Calculated properties

* sinoite (Si₂N₂O), substitutional Ti on the Si site (Ti_Si), charge -1, spin 1/2, about C1 symmetry, nucleus: N with 2 Si at 1.67 Å and 1 Ti at 1.97 Å, 1.97 Å from the atom with the most spin: PBEsol on HSE06 geometries isotropic hyperfine parameter A_iso of ¹⁴N -5.46 MHz, ¹⁴N anisotropic hyperfine constant b (A∥ = a + 2b) 1.02 MHz, CQ(¹⁴N) 0.94 MHz, local spin population from Voronoi analysis 0.031 electrons
* β-Si3N4 in P63/m, O on N's site next to a vacancy of N, charge -1, spin 1/2, on the N site with 3 Si at a mean 1.73 Å and the N site with 3 Si at a mean 1.74 Å, about Cs symmetry, nucleus: N with 3 Si at 1.72 to 1.90 Å, 1.9 Å from the atom with the most spin, mean of 2 alike: DD-PBE0 on HSE06 geometries isotropic hyperfine parameter A_iso of ¹⁴N 4.05 MHz, ¹⁴N anisotropic hyperfine constant b (A∥ = a + 2b) 1.81 MHz, CQ(¹⁴N) -2.31 MHz, local spin population from Voronoi analysis 0.042 electrons
* wurtzite GaN in P6₃mc, antisite N on the Ga sublattice (N_Ga), charge +1, spin 1/2, about C3v symmetry, nucleus: N with 1 N at 1.45 Å and 3 Ga at 2.04 to 2.14 Å, 1.45 Å from the atom with the most spin, mean of 3 alike: PBEsol on HSE06 geometries isotropic hyperfine parameter A_iso of ¹⁴N 2.32 MHz, ¹⁴N anisotropic hyperfine constant b (A∥ = a + 2b) 2.75 MHz, CQ(¹⁴N) 4.95 MHz, local spin population from Voronoi analysis 0.049 electrons
* wurtzite AlN, Al vacancy (V_Al), charge 0, spin 3/2, about C3v symmetry, nucleus: N with 3 Al at 1.86 Å, 3.36 Å from the atom with the most spin: PBEsol on HSE06 geometries isotropic hyperfine parameter A_iso of ¹⁴N 7.30 MHz, ¹⁴N anisotropic hyperfine constant b (A∥ = a + 2b) 7.93 MHz, CQ(¹⁴N) 3.38 MHz, local spin population from Voronoi analysis 0.535 electrons